{"formula": "decomposition of chemisorbed or physisorbed SiCl3I to surface-bound SiCl2I and Cl on Co/Si-terminated CoSi(100)", "xc": "harmonic transition-state theory on optB88-vdW//rev-vdW-DF2", "remark": "the same calculation in rev-vdW-DF2 missed its lab check on barriers; DFT didn't follow the whole path", "log10 of the forward rate constant in s⁻¹ (200 °C)": 10.2, "log10 of the forward rate constant in s⁻¹ (300 °C)": 10.6, "log10 of the forward rate constant in s⁻¹ (400 °C)": 10.8, "log10 of the backward rate constant in s⁻¹ (300 °C, per site at unit coverages)": -1.6, "log10 of the reaction probability per collision from the gas (300 °C)": 0.0}